Q: What does PBEsol+D3(BJ) give for C₃₄H₁₆ [P2₁/c] (-0.75% biaxial strain parallel to (001))?
A: The harmonic mean of the directional hole effective masses is 2.934 m0.

Q: What does MACE-MPA-0 (machine-learned potential) give for ZnPd₂PtSc₄ [R-3m]?
A: The Hill shear modulus is 38.56 GPa, the Young's modulus (Voigt–Reuss–Hill average) is 101.9 GPa, the c11 is 150.5 GPa, the c12 is 69.93 GPa, the c13 is 63.15 GPa and the c33 is 160.0 GPa.

Q: What does DFT-r2SCAN give for Ga₂ZnCo₉ [P4/mmm] (at the lattice parameters of Cu₉ZnGa₂)?
A: The magnetic moment is 1.3 μ_B/atom.

Q: What does HSE06+BSE give for alpha-quartz germania (-3% uniaxial deformation along [0001], cell otherwise fixed)?
A: The binding energy of the first direct exciton is 0.783 eV and the BSE refractive index at 589 nm is 1.808.
In the lab, unstrained GeO2 (quartz, P3121) shows a refractive index of 1.735.

Task: estimate the r2SCAN+D3(BJ) result for triclinic tetrathiafulvalene (C₆H₄S₄) (under 1 GPa) (remark: doubtful).
Answer: conduction-band effective mass 2.57 m0

Q: What does EAM (force field) give for Pt₅Co₃ [Pmm2] (remark: without LO-TO splitting)?
A: The maximum zone-center phonon frequency (no LO-TO splitting) is 260 1/cm.

Task: estimate the HSE06+D3 result for xenon [Fm-3m] (under 4 GPa).
Answer: conduction-band effective mass 0.44 m0

Task: estimate the r2SCAN+rVV10 result for Zr2WReS8 [Pmm2].
Answer: longest Re bond length in the first coordination shell 2.411 Å